AuAg₂Sn (P4/mmm, No. 123), substitutional Cu on the Ag site, 1 out of 16 by r2SCAN meta-GGA → unit-cell parameter a 4.146 Å, unit cell dimension c 4.353 Å, avg. dopant–NN distance (12 neighbors) 2.929 Å, lattice volume change on a per-atom basis -0.969 %